DFT results

DFT-r2SCAN predicts that HfPTe (Immm) has a computed Eg of 0.0 eV.